DFT-HSE06 run on interface between SiO2 and Si(001), Si dangling bond (backed by three Si, a model of the Pb1 centre) with Sb in place of the Si near the interface, 0.7 Å on the silicon side of interface no. 2 (remark: one site in one model; shallow levels aren't counted) finished: single stable charge state over the full range of E_F in the Si gap = 0.00 e
HISS run on regular Si-Si bond with added 2 F near the interface of Si4O5N2 on Si(001), 1.0 Å on the silicon side of interface no. 1 (remark: one site in one model; shallow levels aren't counted) finished: single stable charge state over the full range of E_F in the Si gap = 0.00 e
DFT-HSE06 run on Si_db + H (site back-bonded to three Si) near the interface of a Si2N2O film on a Si(001) substrate, 1.0 Å on the silicon side of interface no. 2 (remark: one site in one model; shallow levels aren't counted; a lower structure may be missing) finished: single stable charge state over the full range of E_F in the Si gap = 0.00 e
DFT-HSE06 run on Si dangling bond (backed by two Si and one O) with added OH near the interface of HfO2 on Si(001), interface 1 (HfO2 on the upper Si(001) face), 0.5 Å into the Si (remark: one site in one model; shallow levels aren't counted; a lower structure may be missing) finished: single stable charge state over the full range of E_F in the Si gap = 0.00 e
DFT-HSE06 run on an N vacancy near the interface of Si3N4 on Si(111), 5.1 Å into the amorphous Si3N4 from interface 2, at a site bonded to 3 Si (remark: one site in one model; shallow levels aren't counted) finished: single stable charge state over the full range of E_F in the Si gap = 1 e
DFT-r2SCAN run on an O vacancy near the interface of Al2O3 on Si(001), 4.3 Å into the amorphous Al2O3 from interface 1, the upper (001) face of Si against Al2O3, at a site bonded to 3 Al (remark: one site in one model; shallow levels aren't counted; includes a wider rearrangement of the stack; a lower structure may be missing) finished: single stable charge state over the full range of E_F in the Si gap = 2 e
DFT-r2SCAN run on an O vacancy near the interface of HfO2/SiO2 on Si(110), 2.2 Å into the amorphous SiO2 from interface 2, the first interface of SiO2 with HfO2, at a site bonded to 1 Hf + 1 Si (remark: one site in one model; shallow levels aren't counted) finished: single stable charge state over the full range of E_F in the Si gap = 0.00 e